Calculated properties

otherwise hydrogen-covered (0001) face of 4H-SiC with bilayer steps, reaction GeH4(g) → GeH3* + H* (dissociative adsorption) at two neighbouring atoms of a step's edge (bare C and bare C), A = 2.62 nm² per surface cell by r2SCAN+rVV10 (remark: its electronic state is in doubt; the saddle covers only part of the step) -> zero-point correction to the activation barrier (from the adsorbed state) -0.07 eV, zero-point correction to the transition-state energy (relative to the separated reactants) -0.05 eV
β-ZrF4(100) surface, ligand transfer F* + Al(CH3)3 → CH3* + AlF(CH3)2, which hands CH3 to a top Zr atom (originally bonded to 6 F; already with 1 CH3 in place of as many F), surface area of 1.54 nm² per cell by rev-vdW-DF2//r2SCAN+rVV10 (remark: not checked against measurements; the product has a lower form) -> reaction energy (from the most strongly bound state found to the separated products) 1.83 eV